Calculations on cubic ordered Al0.75Ga0.25N (No. 215) with PET-MAD-S 1.6 (machine-learned potential) yield a mean atomic volume of 10.7 Å³/atom. With PBE, we obtain for L12-ordered CoPd3 (remark: doubtful: it includes the strain energy of another functional's geometry) a ΔH_mix from the Fm-3m end members Pd and Co of 46.53 meV per atom.